1. rhombohedral PbSe (lead selenide) (R3m, no. 160): r²SCAN+rVV10 magnetization M 0.00 μ_B/atom
2. Tl2PbTe2 (Cm): r²SCAN+rVV10 magnetization M 0.00 μ_B/atom
3. orthorhombic PbNi2TeO6 (Cmcm, no. 63): r²SCAN+rVV10 magnetization M 0.00 μ_B/atom
4. hexagonal LiIr2B (P63/mmc, no. 194): DFT (r2SCAN) magnetization M 0.00 μ_B/atom
5. cubic cesium lithium molybdate: DFT-PBE magnetization M 0.00 μ_B/atom
6. Y2NiAs2 (P63/mmc): DFT (r2SCAN) magnetization M 0.00 μ_B/atom
7. Rb2FeCl6 (I4/mmm): DFT-PBE magnetization M 0.22 μ_B/atom
8. rhombohedral MnAg7O2 (R-3m, no. 166): DFT (r2SCAN) magnetization M 0.00 μ_B/atom